At the HSE06 ΔSCF on r2SCAN+rVV10 geometries level, a surface Hf atom (bonded to 6 O, and to Cl of the adsorbate; 3.2 Å below the adsorbate-free surface's top heavy atom; one of 2 alike) beside reacted WCl6 (split into Cl5W (on Hf and O) and Cl (on Hf)) on am-HfO2 with a surface OH concentration of 6.7 per nm² (coverage = 0.84/nm2) (remark: its lab check passed, but had no case like this; one small patch, and a learned potential made the glass; its calibration, in a metal, may not carry over; other products may be lower; less sure for a transition metal in a compound) shows a Hf 4f7/2 BE (vs. E_vac of the adsorbate-free surface, one-point calibration to experiment) of 21.25 eV.